Calculations on the AlB2-type molybdenum diboride (11$\bar{2}$0) surface (13.6-Å-thick slab) with r2SCAN+rVV10 yield a density of states within about 0.2 eV of the Fermi level of 0.498 states/eV per atom.
Calculations on In3Ga3P2As4 [C222] with r²SCAN (remark: doubtful: it includes the strain energy of another functional's geometry) yield a formation energy of -0.4 eV per atom.
With HSEsol, we obtain for Mg2GeSiN4 [Pc] a computed widest gap near the Fermi level of 4.531 eV and a computed gap between filled and empty levels of 4.531 eV.
With vdW-DF-cx, we obtain for VSnS$_{4}$ [P2/m] a volume of 20 Å³ per atom.
With BLYP, we obtain for a carbon-for-nitrogen substitution (next to 1 Al and 4 Sc) in ScAl$_{2}$N$_{3}$ [P$\bar{3}$m1] (substitution level 1/18) (remark: doubtful: it includes the strain energy of another functional's geometry) a substitution energy of 4.6 eV.
Calculations on the HT-clinoenstatite magnesium metasilicate (0 0 1) surface (9.8-Å-thick slab) with DFT-LDA yield a computed smallest direct gap of 3.256 eV. In experiments on bulk MgSiO3 (enstatite, Pbca), the band gap is 8.8 eV (300 K, normal-incidence specular reflectance).
Calculations on an atomically thin sheet of ordered GaSe$_{0.5}$S$_{0.5}$ [R3m] (layer count 3) with HSE06@PBE (remark: doubtful) yield an ionization energy of 6.3 eV.
Calculations on Mg$_{2}$CdHg$_{3}$S$_{6}$ [Cm] with r²SCAN yield a density of 5.341 g/cm³, a mean distance to the nearest neighbour of 2.497 Å, a lattice constant a of 7.153 Å, a lattice constant b of 12.39 Å, a lattice constant c of 7.112 Å and a β of the conventional cell of 109.6 °.